Calculated properties

| compound | case | method | remark | result |
|---|---|---|---|---|
| hydroxylated monoclinic HfO2(-111), with 2.3 terminal OH and 2.3 bridging OH per nm² | reaction Hf(NEtMe)4 → Hf(NEtMe)3* + NEtMe* (with further changes of bonds; Hf(NEtMe)4 = tetrakis(ethylmethylamido)hafnium), 1.31 nm² cell, gas at 10 Pa | transition-state theory on ωB97M-V//r2SCAN+rVV10 | r2SCAN+rVV10 missed its lab check on sticking probabilities; crowded by its periodic images; other bonds change too; the product can fall back, so it assumes a further step that takes 1 s; with estimated vibrations | common logarithm of the net per-site reaction rate in s⁻¹ at 150 °C, competition from other reactions ignored 3.5; common logarithm of the net per-site reaction rate in s⁻¹ at 250 °C, competition from other reactions ignored 4.0; common logarithm of the net per-site reaction rate in s⁻¹ at 350 °C, competition from other reactions ignored 3.9; common logarithm of the net per-site reaction rate in s⁻¹ at 450 °C, competition from other reactions ignored 1.0 |
| bare TiN(100) | reaction 2 C2H5S* → C4H10S* + S* at a full inhibitor layer of ethanethiol (bound by EtSH → C2H5S* + ½ H2; 5.0 per nm²), 1.78 nm² cell | transition-state theory on optB88-vdW//r2SCAN+rVV10 | r2SCAN+rVV10 missed its lab check on layers' densities and losses; with estimated vibrations | Arrhenius activation energy in the forward direction at 250 °C 1.34 eV; log10 k_fwd (k_fwd in s⁻¹) at 250 °C 0.3; log10 of the forward turnover frequency in s⁻¹ at 250 °C, neglecting the reverse reaction 0.3 |
| methylated a-SiO2 (SiOCH model) with 2.8 Si-CH3 and 1.4 OH per nm² | inhibitor layer of phenylphosphonic acid (bound by PhPO3H2 + OH* → PC6H6O3* + H2O), 1.45 nm² periodic slab model | r2SCAN+rVV10 | this method missed its lab check on layers' densities and losses; another form might fill its gaps; one patch of a glass that a learned potential made; the slab may have a lower form | coverage at saturation, defined by site exhaustion or by further molecules gaining over 0.5 eV less than the first 0.7 molecules per nm² |
| clean W(110) surface | reaction SiH2(NEt2)2 → SiH(NEt2)2* + H* (SiH2(NEt2)2 = bis(diethylamino)silane) at a full inhibitor layer of aniline (bound by aniline → C6H6N* + ½ H2; 2.7 per nm²), 1.48 nm² periodic slab model | optB88-vdW//r2SCAN+rVV10 | not checked against measurements; the top may be a constrained point on the way into the layer | apparent barrier (transition state vs. separated reactants) -0.39 eV; ΔE_TS = E_TS(with inhibitor) − E_TS(without inhibitor), best site on each surface 2.90 eV |